First-principles data

DFT (PBEsol) predicts that Pb6Sn2Se3Te5 (space group Amm2, no. 38) has a heat of formation of -0.4 eV/atom.
r2SCAN meta-GGA predicts that Sr2HfSnO6 (space group P4/mmm, no. 123) (remark: doubtful: it includes the strain energy of another functional's geometry) has a heat of formation of -3.1 eV/atom.
MS2 gives Zr2MoN3 (space group P-3m1, no. 164) (remark: doubtful: it includes the strain energy of another functional's geometry) a heat of formation of -1.3 eV/atom.
DFT-LDA predicts that Mg2ScGa3O8 (space group Cm) (remark: doubtful: it includes the strain energy of another functional's geometry) has a heat of formation of -2.7 eV/atom.